Calculated properties

| compound | symmetry | theory | result |
|---|---|---|---|
| Ni₆SiB₂ | Immm | r2SCAN meta-GGA | Ni 3d PDOS at E_F (states/eV/Ni atom) 0.59; Si 3p PDOS at E_F (states/eV/Si atom) 0.32; B 2p PDOS at E_F (states/eV/B atom) 0.28 |
| SrPd2SnBi | P4/nmm | r2SCAN meta-GGA | Sr 4d PDOS at E_F (states/eV/Sr atom) 0.47; Pd 4d PDOS at E_F (states/eV/Pd atom) 0.33; Sn 5s PDOS at E_F (states/eV/Sn atom) 0.096; Sn 5p PDOS at E_F (states/eV/Sn atom) 0.41; Bi 6s PDOS at E_F (states/eV/Bi atom) 0.037; Bi 6p PDOS at E_F (states/eV/Bi atom) 0.71 |